First-principles data

With RPBE, we obtain for a sulfur interstitial defect in cobalt (Co) in Fm-3m, No. 225 (FM, lowest-energy site, S coordinated by 6 Co) a Bader charge on S of -0.71 e, a V_Bader(S) of 11.9 Å3, a S magnetic moment of 0.02 μ_B and a total magnetic moment difference M_defect − M_perfect of -4.6 μ_B. With r2SCAN meta-GGA, we obtain for the bound vacancy–sulfur pair in tantalum metal (Ta) in Im-3m, No. 229 (S at a site neighboring 5 Ta) a Bader charge on S of -1.30 e and a V_Bader(S) of 18.7 Å3. Calculations on an S atom (bonded to 3 Ta of the surface) of reacted EtSH (split into C2H5 (on Ta), S (on Ta) and H (on Ta)) on bare θ-TaN(0001), ending in Ta (coverage 1.12 per nm²) with r2SCAN on r2SCAN+rVV10 geometries (remark: the surface is metastable, as it has a lower form; other products may be lower) yield a net Bader charge of the sulfur atom in the ground state of -0.98 e, a S Bader charge (core-hole state, incl. hole charge) of -0.70 e and a Bader electrons gained by the adsorbate upon core-hole creation (overestimates the charge transfer) of 0.74. Calculations on cadmium sulphide (CdS) in F-43m, No. 216 with r2SCAN meta-GGA yield a Bader charge of S on the site beside 4 Cd of -0.92 e and a Bader charge of Cd on the site beside 4 S of 0.92 e. With r2SCAN meta-GGA, we obtain for a vacancy of Zn in zinc-blende ZnS in F-43m (charge -2, atom: S with 3 Zn at 2.26 Å, 2.2 Å from the defect) a net Bader charge on S in the ground state of -0.89 e and a S Bader charge variation ΔQ with respect to the perfect lattice of 0.05 e.